Simulation summary

rhombohedral NaGeI3 (R3m, No. 160)
functional: r²SCAN
calculated band gap: 1.25 eV

rutile (TiO2), under biaxial strain of +1% in the (001) plane, other dimensions fixed
functional: GW (G₀W₀@PBEsol)
calculated band gap: 3.24 eV
experiment: unstrained TiO2 (rutile, P42/mnm): band gap 3.0 eV

orthorhombic HfTi2TaO8 (Imm2, No. 44), in the HfTi2VO8 lattice
functional: r²SCAN
calculated band gap: 0.00 eV

GeSnSe2 (P4mm)
functional: LDA
calculated band gap: 0.00 eV

Na2SnPbI6 (P4/mmm), at 3 GPa
functional: PBE+D3(BJ)
calculated band gap: 0.00 eV

antiperovskite Mn3AlN
functional: revPBE
calculated band gap: 0.00 eV
experiment: band gap 0 eV (a metal, no gap)

tetragonal Sc2BiO4Br (P4/mmm, No. 123)
functional: HSE06
calculated band gap: 3.48 eV

Ta3Ru5B2 (P4/mbm)
functional: r²SCAN
calculated band gap: 0.00 eV